Simulation summary

When hexagonal CsMo$_{35}$Sb$_{14}$P$_{28}$ (space group P$\bar{6}$) is calculated with r²SCAN+rVV10, the volume is 19 Å³ per atom.